Computed values

We ran rev-vdW-DF2//r2SCAN+rVV10 on the reaction MoOF4 → MoOF4* (between the inhibitors) at a full inhibitor layer of butanethiol (bound by BuSH → C4H9S* + ½ H2; 5.9 per nm²), less one molecule per cell, on bare Mo(110) surface (1.54 nm² of surface per supercell) (remark: not checked against measurements; the inhibitors move aside, over an unknown barrier; the top may be a constrained point on the way into the layer) and found that its transition-state energy referenced to the reactants at infinite separation is -0.94 eV.
We ran ωB97M-V/SMD//B3LYP-D4 on the breaking of the silicon-silicon bond in Si(SiH3)F2-SiH3 (a molecular model of silicon) by HF under aqueous conditions (1 further explicit water, etchant at 1 mol/L, direct path with no adduct) (remark: this method missed its lab check; the change with temperature is unreliable) and found that its maximum Gibbs energy rise from the reactants or any minimum to a later transition state at 80 °C is 122.1 kJ/mol and its base-10 logarithm of the per-bond Eyring rate in s⁻¹ at 80 °C and an etchant concentration of 1 mol L⁻¹ is -5.2.
When an oxygen vacancy (V_O) in the vicinity of the β-Ga2O3(010)/amorphous SiO2 interface (0.8 Å into the β-Ga2O3 from interface 1, total charge +1, reaction: H in the O vacancy → the vacancy + H on a nearby anion) is calculated with HSE06 hybrid DFT (remark: one path at one site in one model; may include a change elsewhere in the stack; not checked against measurements), the forward activation energy is 1.74 eV.
When the N_i defect in trigonal Pd2Al3 [P-3m1, #164] is calculated with r2SCAN + defect scattering theory (remark: not checked against measurements; a host atom left its site as it relaxed), the orientationally averaged specific residual resistivity (dilute limit) is 37.0 μΩ cm per at.%, the dilute-limit defect resistivity per at.% for current along a is 30.4 μΩ cm per at.% and the dilute-limit defect resistivity per at.% for current along c is 50.3 μΩ cm per at.%.
When the gas-phase dissociation W(O)Me2⁻ → W(O)Me + CH3⁻ is calculated with ωB97M-V//ωB97X-D3(BJ) (remark: not checked against measurements), the 0 K dissociation energy is 4.37 eV.
We ran B3LYP-D4/C-PCM on the third transition state in the aqueous oxidation of the Ge-Sn bond of GeF3-SnH3 (a cluster model of GeSn) by peracetic acid (3 further explicit waters, etchant at 1 mol/L, multistep oxidation; at this point: H transfer) and found that its germanium–tin separation along the bond to the leaving group is 7.012 Å and its imaginary-mode frequency ν_i (magnitude) is 264 cm-1.
When an O atom (bonded to 1 In, 1 Ga and 1 Zn; 3.64 Å from the defect) at an O vacancy (charge 0; the missing O was bonded to 3 In; nearest metals In at 1.8 Å, In at 2.3 Å, In at 2.3 Å, Ga at 3.6 Å and Zn at 3.6 Å) in amorphous InGaZnO4 of low density (5.53 g/cm³) is calculated with r2SCAN meta-GGA (remark: not checked against measurements; a learned potential made the glass; with the core hole its sign may differ), the initial-state oxygen 1s core-electron binding energy minus its mean value in the film without defects is 0.02 eV and the initial-state chemical shift of the O 1s XPS binding energy from the same atom's defect-free value is 0.00 eV.
When a vacuum-separated ZrO2 (001) slab containing 6 cation planes and constructed from the non-centrosymmetric orthorhombic structure (space group Pca2_1) (c as the polar axis, biaxial strain of +3%, OH⁻/H⁺ adsorbed on the positive/negative polar surfaces, 1 each per 28 Å²) is calculated with HSE06 on r2SCAN+rVV10 geometries (remark: not checked against measurements; sensitive to the arrangement of H), the electron potential energy in vacuum outside the positive polar surface minus that outside the negative one is 0.54 eV.
When tetragonal BaIrGe3 [I4mm, #107] (r2SCAN-relaxed structure) is calculated with HSE06 hybrid DFT, the G/A (ballistic) across (001) is 0.401 ×10¹⁵ S/m², the G/A (ballistic) across (100) is 0.313 ×10¹⁵ S/m², the G/A (ballistic) across (110) is 0.302 ×10¹⁵ S/m², the G/A (ballistic) across (101) is 0.343 ×10¹⁵ S/m² and the G/A (ballistic) across (111) is 0.318 ×10¹⁵ S/m².
We ran r2SCAN+rVV10//rev-vdW-DF2 on the splitting of surface-bound Si2H6 into 2 surface-bound SiH3 fragments on iridium(111) with a pre-existing silicon coverage of 7.8 atoms per nm² (slab area 1.03 × 10⁻¹⁴ cm² per cell) (remark: not checked against measurements) and found that its ΔE_rxn (species adsorbed separately) is -1.60 eV.
We ran RPBE//r2SCAN+rVV10 on the reaction H2(g) + Cl* → H* + HCl(g) (exchange with a surface group; the two bonds swap partners) at a surface C atom at a step's edge on stepped 4H-SiC(0001) surface with bilayer steps, H-terminated except at the reaction site (with an H-terminated C neighbour, 2.62 nm² supercell) (remark: not checked against measurements; other bonds change too) and found that its energy barrier measured from the adsorbed state is 2.39 eV, its apparent barrier referenced to separated reactants is 2.40 eV and its reverse activation barrier measured from the adsorbed final state is 3.85 eV.
When the reaction CH2CH* + O* → C2H2* + OH* on Pt(111) is calculated with r2SCAN+rVV10//rev-vdW-DF2 (remark: the same calculation in rev-vdW-DF2 missed its lab check), the E_a relative to separately adsorbed reactants is 1.36 eV.
We ran HSE06 on r2SCAN geometries on an excess La atom in non-crystalline La2O3 (net charge +3, mean of the cells) (remark: not checked against measurements; a learned potential made the glass; a saddle is unconfirmed; may be too low, as a lower state was found; a lower path may be missing) and found that its ΔE‡ for 10 Å migration from the lowest-energy site is 5.84 eV.
We ran ωB97X-D3(BJ) on the transition state of the gas-phase silylation Ir(MeCp)(chd) + SiH4 → Ir(SiH3)(chd) + MeCpH (singlet path; MeCpH: 1-methylcyclopentadiene, chd: 1,3-cyclohexadiene) and found that its r(H–C) for the bond being formed is 1.64 Å and its Mayer bond index for the forming H-C bond is 0.35.
We ran r2SCAN+rVV10 on a vacuum-separated Hf0.5Zr0.5O2 (001) slab containing 6 cation planes and constructed from the non-centrosymmetric orthorhombic structure (space group Pca2_1) (polar axis c, Hf and Zr in alternate planes, 1×2 cell, with 2 × (OH⁻ added on the positive face and H⁺ added on the negative face), doped with 1 Ti for Hf per 53 Å² cell, dopants in the outermost cation layer at the polarization's positive face) (remark: this method missed its lab check) and found that its Ti seg. energy vs. mid-film position (favorable when negative) is -0.925 eV per Ti.
When the gas-phase dissociation SiH3(SMe)⁺ → SiH2(SMe) + H⁺ is calculated with ωB97M-V//ωB97X-D3(BJ) (remark: not checked against measurements), the 0 K dissociation energy is 8.35 eV.